{"formula": "amorphous InGaZnO4 of low density (5.53 g/cm³)", "case": "O atom (neighbours Ga at 1.83 Å (which has 4 O), Ga at 1.87 Å (3 O), Zn at 1.90 Å (4 O); 3.48 Å from the defect) at an O vacancy (charge 0; the missing O was bonded to 3 In and 1 Ga; nearest metals In at 1.5 Å, Ga at 1.8 Å, In at 2.6 Å, In at 2.7 Å and Ga at 3.2 Å), 1 eV broadening, energy scale calibrated to ZnO's measured peak", "xc": "r²SCAN with half a core hole", "remark": "not checked against measurements; a learned potential made the glass; includes a lasting rearrangement of the glass", "peak photoabsorption cross section in the single-peaked O K-edge spectrum [Mb]": 1.22}